DFT results

We ran PBEsol on molybdenum replacing indium (Mo_In) in c-indium oxide (C2 In site, +2 charge, spin-polarized with 1 unpaired electron(s)) (remark: the force constants are rough; sensitive to a small gap between the defect's levels) and found that its on-site IFC of Mo (softest axis) is 27.1 eV/Å², its on-site force constant of Mo along the intermediate principal axis is 30.3 eV/Å² and its on-site IFC of Mo (stiffest axis) is 33.3 eV/Å².

When interstitial Mo in BN (F-43m) (neutral) is calculated with HSE06 (remark: from a small supercell, whose images affect the defect strongly), the on-site IFC of Mo (softest axis) is 69.9 eV/Å², the on-site force constant of Mo along the intermediate principal axis is 73.6 eV/Å² and the on-site IFC of Mo (stiffest axis) is 80.8 eV/Å².